crystal & case & functional & remark & IR intensity per cell summed over both in-plane directions [km/mol] \\
\hline
α-cristobalite SiO2(101) slab bearing 4.9 single silanols (≡Si-OH) per square nanometer of surface & band of the Si-O stretch of OH bonded to Si (mixed with the motion of the slab's own bonds; 3 modes per cell) at the reacting site after the step Al-O-H* + HfCl4 → Al-O-HfCl3* + HCl (earlier: AlMe3 monomer binds at O-H and loses Me as CH4, then H2O replaces the grafted group's Me with OH, releasing CH4 (twice)), supercell cross-section 1.6 nm² & PBEsol & not checked against measurements; the product may have lower forms; rough, from few k-points & 180 \\